low-density a-InGaZnO<sub>4</sub> model with ρ = 5.53 g·cm⁻³, O atom (bonded to 1 Ga and 2 Zn; 2.84 Å from the defect) at interstitial H (charge -1; as H on metal; nearest metals Ga at 1.6 Å, Zn at 1.7 Å, Ga at 3.1 Å, Ga at 3.1 Å and Ga at 3.1 Å); r2SCAN (remark: such values missed their lab check; a learned potential made the glass; usually not the lowest form at this charge); oxygen-17 quadrupolar coupling C_Q: 4.69 MHz; electric field gradient asymmetry parameter: 0.34